Compound & Case & Method & Remark & E_seg,min (bulk interstitial reference in TiSi2, negative = bound) [eV] \\
\hline
interstitial C at the metastable form of the coincidence interface of C54 TiSi2(001) with N-terminated wurtzite AlN(000-1) & interfacial area of 0.79 nm² per solute, 4:9 surface-cell matching, rotated 0.1°, strains of 2.5% and 1.9% applied to AlN, a the shortest and c the longest lattice axis & RPBE & not checked against measurements; an idealized interface, with no sites tried inside the AlN; the clean interface may be only metastable & -1.93 \\
interstitial H at the coincidence interface of C54 TiSi2(001) with Ru(0001) & interface of 1:3 surface cells with one solute atom in each 0.79 nm², lattices rotated 29.9° relative to each other, Ru strain components 2% and 1.4%, shortest cell edge a and longest c & DFT-r2SCAN & not checked against measurements; an idealized interface, with no sites tried inside the Ru & -0.10 \\
interstitial H at the coincidence interface of C54 TiSi2(001) with Si-terminated 3C-SiC(111) & interfacial area of 0.59 nm² per solute, 3:7 surface-cell matching, rotated 10.7°, strains of 1.6% and 1% applied to SiC, a the shortest and c the longest lattice axis & DFT-r2SCAN & not checked against measurements; an idealized interface, with no sites tried inside the SiC & -0.29 \\
H_i at the (131) twin in C54 TiSi2 & 0.73 nm² of boundary area per solute atom, cell axes in order of increasing length a, b, c & DFT-PBEsol & not checked against measurements & -0.31 \\